- the gas-phase dissociation SiBrI2 → SiI2 + Br: r2SCAN-D4//ωB97X-D3(BJ) (remark: not checked against measurements) bond dissociation energy at 0 K 2.55 eV
- the gas-phase dissociation HfCl4(NH3) → HfCl3(NH3) + Cl: CCSD(T)//ωB97X-D3(BJ) (remark: not checked against measurements) bond dissociation energy at 0 K 5.18 eV